Simulation summary

We ran r2SCAN meta-GGA on SrAg2PbCl6 (R-3, #148) (at 1.5 GPa) and found that its calculated Eg is 3.66 eV. When Hf3C2N (I4/mmm, #139) is calculated with r2SCAN meta-GGA, the D_calc is 13.01 g/cm3, the average nearest-neighbor distance ⟨dNN⟩ is 2.290 Å, the a is 3.254 Å, the unit-cell parameter c is 13.82 Å and the mean bond length between the Hf site and its 6 nearest neighbours is 2.302 Å.